DFT results

With r2SCAN meta-GGA, we obtain for Ti4PbGe (P-6m2) a mixing energy relative to Ti$_{2}$Ge and Ti$_{2}$Pb in the P63/mmc structure of 57.45 meV per atom.